Computed values

According to DFT (r2SCAN), CrIrMoNi in Pmmm, no. 47 has a colour CIELAB (L*) of 85, a colour CIELAB (a*) of 0.00, a colour CIELAB (b*) of -1 and a colour CIELAB (C*) of 1. At the DFT (r2SCAN) level, Ca2O6OsZn in P21/c, no. 14 shows a nearest neighbours (Os–O) of 1.91 Å, a nearest neighbours (Zn–O) of 2.06 Å and a nearest neighbours (Ca–O) of 2.32 Å. According to r²SCAN+rVV10, AgLa3O in Pnma, no. 62 has a states at the Fermi level per eV per atom of its element (La 5d) of 0.86, a states at the Fermi level per eV per atom of its element (La 4f) of 0.080, a states at the Fermi level per eV per atom of its element (Ag 4d) of 0.080 and a states at the Fermi level per eV per atom of its element (O 2p) of 0.028. According to DFT (r2SCAN), HfCd in P4/nmm has a states at Fermi level with spin-orbit coupling of 0.51 per eV per atom. According to r²SCAN+rVV10, NpI3Cl in Cmcm has a distance to the next valence band of its spin of 0.01 eV. According to DFT (r2SCAN), Ta5Mo4 in P-3m1 has an electrons per atom (filled shells, Ta 5d) of 3.9, a band centre from the Fermi level (filled shells, Ta 5d) of -2.01 eV, an electrons per atom (filled shells, Mo 4d) of 5.3 and a band centre from the Fermi level (filled shells, Mo 4d) of -1.98 eV. According to DFT (r2SCAN), Pd6Si in Cmcm, no. 63 has a nearest neighbours (Pd–Si) of 2.41 Å. At the r²SCAN+rVV10 level, C4H13N3NiO6V2 in P-1, no. 2 shows an elastic constant (C44) of 6.5 GPa, an elastic constant (C55) of 12.8 GPa, an elastic constant (C66) of 12.0 GPa, an elastic constant (C14) of -0.8 GPa, an elastic constant (C15) of 4.1 GPa and an elastic constant (C16) of 1.4 GPa.